a free-standing HfO2 slab (parent phase: monoclinic P21/c, orientation: (-111), cation layers: 6) (unpassivated, 44 Å² cell containing 2 Sm_Hf and 1 oxygen vacancy, dopants in the second cation layer from the surface) was studied in r2SCAN on r2SCAN+rVV10 geometries (remark: the same calculation in r2SCAN+rVV10 missed its lab check; includes a move of the O vacancy to the surface), where its dopant segregation energy referenced to the mid-film site, negative when segregation is favored equals -0.473 eV per Sm.